First-principles data

rev-vdW-DF2 run on α-Sr₂VO₄ [I4/mmm] (remark: doubtful: differences from other cells or methods may come from unequal k-meshes, smearings or other settings) finished: maximum local spin moment = 0.732 μB
r2SCAN meta-GGA run on hafnium tantalum carbide (HfTa₃C₂) [P6₃/mmc], neutral Ta self-interstitial, supercell of 48 atoms finished: D(E) averaged from about 0.4 eV below to about 0.4 eV above EF = 0.489 states/eV per atom
GGA-PBEsol run on Na₂ZnGeO₄ [Pc], neutral O self-interstitial, 32-atom supercell, referenced to the pure elements finished: defect formation energy = 1.4 eV
GGA-PBEsol run on NpH2 [Fm-3m], (111) surface, 14.8 Å film (remark: not the ground state) finished: γ_surf = 1.1 J/m2